[B3LYP-D4/C-PCM] the first intermediate in the aqueous cleavage of the Si-O bond of Si(OH)F2-OSiH3 (a cluster model of SiO2) by acid hydrolysis with H3O⁺, 6 further explicit waters, etchant at 1 mol/L, associative path; at this point: adduct: interatomic distance r(Si-O) for the bond to the departing group = 1.660 Å